Simulation summary

- YPdAs (Pnma): r²SCAN + SOC (remark: The undoped crystal's own electrons and holes change the coefficient by 10 μV/K or more up to 10¹⁹ per cm³ at 300 K, up to 10²⁰ at 600 K and up to 10²⁰ at 900 K, and the second set's often at heavier doping and lower temperature too. Those values, of which some even have their sign reversed, hang on the gap, and on giving electrons and holes the same relaxation time. r2SCAN can close a real gap. HSE06 gives these bands a gap of 0.02 eV) intrinsic Seebeck coefficient along the c axis at 300 K -51 uV/K, intrinsic Seebeck coefficient along the c axis at 600 K -61 uV/K, intrinsic Seebeck coefficient along the c axis at 900 K -65 uV/K
- ordered Cd₀.₅Zn₀.₅Se (P3m1): HSE06 + SOC Seebeck coefficient α at 900 K without doping -705 uV/K
- Cu₄SnP₁₀ (R3m): r²SCAN + SOC (remark: The undoped crystal's own electrons and holes change the coefficient by 10 μV/K or more up to 10¹⁸ per cm³ at 600 K and up to 10¹⁹ at 900 K, and the second set's often at heavier doping and lower temperature too. Those values, of which some even have their sign reversed, hang on the gap, and on giving electrons and holes the same relaxation time. r2SCAN usually makes a gap too narrow. HSE06 gives these bands a gap of 1.04 eV) a-axis Seebeck coefficient αa (undoped, T = 300 K) -422 uV/K, a-axis Seebeck coefficient αa (undoped, T = 600 K) -364 uV/K, a-axis Seebeck coefficient αa (undoped, T = 900 K) -299 uV/K, intrinsic Seebeck coefficient along the c axis at 300 K -597 uV/K, intrinsic Seebeck coefficient along the c axis at 600 K -222 uV/K, intrinsic Seebeck coefficient along the c axis at 900 K -103 uV/K
- Sc₂Te₃ (C2/m): HSE06 + SOC Seebeck coefficient S of the undoped material in its most conductive direction at 300 K 28 uV/K, Seebeck coefficient S of the undoped material in its most conductive direction at 600 K 8 uV/K, Seebeck coefficient S of the undoped material in its most conductive direction at 900 K -3 uV/K, Seebeck coeff. (intrinsic, 2nd most conductive direction, 300 K) 48 uV/K, Seebeck coeff. (intrinsic, 2nd most conductive direction, 600 K) 11 uV/K, Seebeck coeff. (intrinsic, 2nd most conductive direction, 900 K) 10 uV/K
- BaSr₂As₂ (P3̄m1): r²SCAN + SOC a-axis Seebeck coefficient αa (undoped, T = 900 K) -510 uV/K, intrinsic Seebeck coefficient along the c axis at 900 K -744 uV/K
- LaYCrN4 (P21/m): r²SCAN + SOC Seebeck coefficient S of the undoped material in its most conductive direction at 900 K 130 uV/K, Seebeck coeff. (intrinsic, 2nd most conductive direction, 900 K) -744 uV/K, 900 K undoped thermopower along the axis of third-highest σ -324 uV/K
- BaNi₂P₄ (Immm): HSE06 + SOC intrinsic Seebeck coefficient along the c axis at 300 K 9 uV/K, intrinsic Seebeck coefficient along the c axis at 600 K 17 uV/K, intrinsic Seebeck coefficient along the c axis at 900 K 25 uV/K
- CdSbP (C2): HSE06 + SOC Seebeck coefficient α at 600 K without doping 104 uV/K, Seebeck coefficient α at 900 K without doping 30 uV/K